Calculations on In2GaN3 (P3m1) with PET-OMat-S (machine-learned potential) yield a cell volume per atom of 14.7 Å³ per atom.